DFT results

compound, symmetry, system, method, remark, result
RuSiY, #187, -, r2SCAN+SOC, -, volume 19.6 Å³ per atom
B8Lu3Sc, #191, -, PBEsol, -, volume 10.6 Å³ per atom
GaAlB2N4, R3m, -, PBEsol on HSE06 bands + SOC, -, "electron mobility at 300 K (mean over directions) 214.0 cm²/(V s); electron mobility at 300 K (in the basal plane) 184.0 cm²/(V s); electron mobility at 300 K (along c) 273.9 cm²/(V s); electron mobility at 300 K (in the strained plane, on average) 184.0 cm²/(V s); electron mobility at 300 K (normal to the strained plane) 273.9 cm²/(V s); hole mobility at 300 K (mean over directions) 28.78 cm²/(V s)"
CGaZr3, #221, -, PET-MAD-S 1.6 (machine-learned potential), -, shear modulus (Hill average) 80.23 GPa; Young's modulus (Hill average) 199.3 GPa; elastic constant C11 267.0 GPa; elastic constant C12 59.53 GPa; elastic constant C44 67.50 GPa; Poisson's ratio (Hill average) 0.242
Se2Te, #5, -, r2SCAN+rVV10, doubtful: it relaxed to a cell whose proportions differ from the given one's by over 8%, formation energy -0.01 eV per atom
AlAsBGa2Sb3, #6, -, HSE06, -, hole mass (harmonic mean over directions) 0.152 m_e; energy of mixing from AlB3Sb3As and AlGa3Sb3As in the Pm structure 34.83 meV/atom
HfSiW, #46, -, PET-OMat-S (machine-learned potential), -, formation energy -0.40 eV per atom
CHfN2V3, #44, -, r2SCAN, -, electron-phonon coupling constant λ 0.937; electrons' mean free path at 300 K 1.592 nm
AgBS2, #15, -, MS1, -, hole mass (harmonic mean over directions) 0.782 m_e
BiLiMgPt, #216, -, r2SCAN, -, lowest optical phonon at the zone centre (negative if imaginary) 74.37 cm⁻¹
Cu3Ir, #139, -, PET-MAD-S 1.6 (machine-learned potential), -, elastic constant C44 106.0 GPa; Poisson's ratio (Hill average) 0.341; longitudinal speed of sound in a polycrystal 4.657 km/s; transverse speed of sound in a polycrystal 2.288 km/s; elastic Debye temperature 331.6 K
wurtzite zinc(II) oxide, #186, "[1-100], [11-20] shear strain component = +3%", BLYP, -, energy relative to the unstrained cell 2.499 meV/atom; shear stress 1.127 GPa